MnC5O5I (No. 63) was studied in r²SCAN+U+rVV10, where its formation energy equals -0.65 eV per atom. Within DFT (r2SCAN), ScZrNiCu (No. 216) is found to have a formation energy of -0.29 eV per atom. Within r²SCAN+rVV10, Fr2LiCmBr6 (No. 225) is found to have a formation energy of -2.03 eV per atom. TmBO3 (C2/c) was studied in DFT (r2SCAN), where its formation energy equals -3.43 eV per atom. Within DFT (r2SCAN), GdDyCu2O2Se2 (No. 99) is found to have a formation energy of -2.18 eV per atom. C11H10O2 (No. 4) was studied in r²SCAN+rVV10, where its formation energy equals -0.17 eV per atom. CoFeAlO4 (P41) was studied in r²SCAN+U, where its formation energy equals -2.20 eV per atom. Within r²SCAN+U+rVV10, RbAgMnCl6 (C2) is found to have a formation energy of -1.21 eV per atom. Y2V4Al3C3 (No. 15) was studied in DFT (r2SCAN), where its formation energy equals -0.60 eV per atom. Within DFT (r2SCAN), Pd8CuP2 (No. 12) is found to have a formation energy of -0.38 eV per atom. Within r²SCAN+rVV10, Cs5HAt4 (No. 79) is found to have a formation energy of -1.28 eV per atom. Within DFT (r2SCAN), NaMg2RhH8 (No. 164) is found to have a formation energy of -0.30 eV per atom. Within DFT (r2SCAN), Li5YO4 (P2/m) is found to have a formation energy of -2.42 eV per atom. CuAuSb (No. 216) was studied in DFT (r2SCAN), where its formation energy equals 0.03 eV per atom. Within DFT (r2SCAN), Ru2AuAl3 (No. 123) is found to have a formation energy of -0.69 eV per atom. BaSn3S6 (No. 11) was studied in r²SCAN+rVV10, where its formation energy equals -0.88 eV per atom. Within r²SCAN+rVV10, KAg2PuCl6 (No. 148) is found to have a formation energy of -1.69 eV per atom. La2YFe9 (R-3m) was studied in DFT (r2SCAN), where its formation energy equals 0.10 eV per atom. CaY2Pd (No. 63) was studied in DFT (r2SCAN), where its formation energy equals -0.40 eV per atom. Within DFT (r2SCAN), Cs4Mo5O15(P2O7) (No. 20) is found to have a formation energy of -2.30 eV per atom. Tl2CuRhF6 (No. 225) was studied in DFT (r2SCAN), where its formation energy equals -1.80 eV per atom. Eu4CmS5 (No. 139) was studied in DFT (r2SCAN), where its formation energy equals -2.38 eV per atom. ScPtIn5 (No. 123) was studied in DFT (r2SCAN), where its formation energy equals -0.46 eV per atom. Sr2AuAl4Si3 (P-4m2) was studied in DFT (r2SCAN), where its formation energy equals -0.37 eV per atom. Within DFT (r2SCAN), NbRuSn (No. 189) is found to have a formation energy of -0.23 eV per atom. AgTiVO5 (No. 15) was studied in DFT (r2SCAN), where its formation energy equals -2.38 eV per atom. Within DFT (r2SCAN), SrTiPt2Zn (No. 119) is found to have a formation energy of -0.80 eV per atom. Co2B (No. 62) was studied in DFT (r2SCAN), where its formation energy equals -0.09 eV per atom. Ba2Pd4GeBi3 (P-4m2) was studied in r²SCAN+rVV10, where its formation energy equals -0.67 eV per atom. Ba4CaCu2O6(CO3) (No. 38) was studied in r²SCAN+U (remark: Its Cu is formally divalent, but has no moment here. Opposed spins weren't tried, and may lie lower and have a far wider gap, so this state and its values may be false), where its formation energy equals -2.37 eV per atom. Sr2InPuO6 (P21/c) was studied in DFT (r2SCAN), where its formation energy equals -2.87 eV per atom. La6FeTe2 (P-62m) was studied in r²SCAN+rVV10, where its formation energy equals -0.75 eV per atom.